Calculated properties

Calculations on Cu₃RbS₂ in C2/m, #12 with DFT (PBEsol) yield a V/N of 18 A^3/atom.
With HSE06@PBE, we obtain for the (010) surface of Mg3Zn2O5 in Immm (8.5 Å film) a conduction band minimum below the vacuum level of 2.3 eV.
With HSE06@PBE, we obtain for a (110) film of HfSnS4 (about 8 Å thick ({100} on the underlying cubic axes), with Te for the outermost S) a calculated VBM–CBM gap of 1.1 eV.
Calculations on HgZnCd₂Se₄ in Pc, #7 with DFT (r2SCAN) (remark: doubtful: it includes the strain energy of another functional's geometry) yield an E_f of -0.6 eV/atom.